Calculated properties

With DD-r²SCANH with spin-orbit coupling, we obtain for Yb2LuNbO6 in #146 a theoretical band gap of 0.70 eV. With HSE06 hybrid DFT, we obtain for RbVF4 in #127 a theoretical band gap of 3.49 eV. Calculations on K2Zr(PO4)2 in #147 with r²SCAN+rVV10 yield a theoretical band gap of 5.40 eV. With r2SCAN meta-GGA, we obtain for LaCo2Ge2 in #139 a theoretical band gap of 0.00 eV. With GGA-PBE, we obtain for BaAuAs in #194 a theoretical band gap of 0.00 eV. Calculations on Li2In2GeSe6 in Cc with DD-RSH-CAM with spin-orbit coupling yield a theoretical band gap of 2.60 eV. In experiments on Li2In2GeSe6 (Cc), the band gap is 2.3 eV. Calculations on IrTeBr in #12 with HSE06 hybrid DFT yield a theoretical band gap of 1.69 eV. Calculations on Ca2ZrO4 in P21/c with HSE06 hybrid DFT yield a theoretical band gap of 5.59 eV.